DFT results

- CdAs2(100)/SrS2(100) interface: r2SCAN+rVV10 ideal work of separation 0.79 J/m², shortest distance across the interface 2.24 Å, interface dipole potential step ΔV 0.25 eV
- Cd0.9375Mg0.0625S0.875Te0.125/Zn0.1875Cd0.8125S0.375Se0.625 heterojunction, pseudomorphic on ZnS0.125Te0.875(001): HSE06+SOC CBO (Zn0.1875Cd0.8125S0.375Se0.625 − Cd0.9375Mg0.0625S0.875Te0.125) -0.053 eV, VBO (Cd0.9375Mg0.0625S0.875Te0.125 − Zn0.1875Cd0.8125S0.375Se0.625) 0.015 eV, calculated Eg(Cd0.9375Mg0.0625S0.875Te0.125) 1.708 eV, calculated Eg(Zn0.1875Cd0.8125S0.375Se0.625) 1.670 eV
- HfRh3 contact on 4H-SiC(0001): r2SCAN with HSE06 band edges (remark: this method failed its lab check) Schottky barrier to the conduction band 1.41 eV, Schottky barrier to the valence band 1.73 eV
- ScGe on BeTe(001): DFT-r2SCAN specific interfacial energy 0.04 J/m²
- Rh(001) on Y2O3(110) (bixbyite structure): r2SCAN+rVV10 interfacial spacing d 2.22 Å
- Rh(111) on PbO(001) (litharge structure): r2SCAN+rVV10 with HSE06 band edges Schottky barrier to the conduction band 0.82 eV
- Zr3Ga2 contact on InAs(001): DFT-r2SCAN specific interfacial energy -0.34 J/m²
- C2/m Sb2AsS2(20-1) on F-43m ZnSe(110): r2SCAN+rVV10 ideal work of separation 0.28 J/m², shortest distance across the interface 3.30 Å, interface dipole potential step ΔV 0.15 eV